First-principles data

At the DFT-r2SCAN level, CrVMoTiC<sub>2</sub> (space group P4mm) shows a ΔE<sub>f</sub> of -0.41 eV/atom.
At the DFT-PBEsol level, Rb2P5N (space group Fmmm) shows a ΔE<sub>f</sub> of 0.09 eV/atom.